HSE06 on r2SCAN geometries gives an In atom (bonded to 5 O at 2.00 to 2.20 Å) in amorphous In-Ga-Zn-O (In:Ga:Zn = 3:2:1) (defect-free, quenched sample 1) (remark: such values missed their lab check, which had only other elements; a learned potential made the glass) a ¹¹⁵In nuclear quadrupole coupling constant (C_Q) of -159 MHz.
optB88-vdW//rev-vdW-DF2 predicts that the reaction Rh(acac)3* → Rh(CH3C(O)CHC(CH2)O)(acac)2* + H* on Rh(111) precovered with 23.5 B per nm² (1.57 nm² cell, acac: acetylacetonate) (remark: the same calculation in rev-vdW-DF2 missed its lab check on clean surfaces' barriers; the layer has a lower arrangement that the search missed; the surface itself rearranges; the search may have missed a lower arrangement of the layer; the clean surface's cell may differ in width) has a transition-state energy relative to that on the clean surface, both referenced to the gas phase of 1.17 eV.